1. WRuB4 (P-6m2, No. 187): r2SCAN ħω_p (intraband, unscreened) 5.04 eV, minimum unscreened plasma energy over polarizations 3.67 eV, lowest volume plasmon energy E_p 7.47 eV, interband transition threshold 0.33 eV, α_s (opaque sample) 50 %, visible transmittance T_vis at a film thickness of 10 nm 29 %
2. Cs2LiLuBi2 (Ibam, No. 72): r2SCAN+rVV10 electron effective mass 0.59 m0
3. C4H14Cl4N2Sn (P21/c, No. 14): r2SCAN+rVV10 E_form -0.46 eV atom⁻¹
4. LiBa2AlGe2 (Ibam, No. 72): r2SCAN E_form -0.63 eV atom⁻¹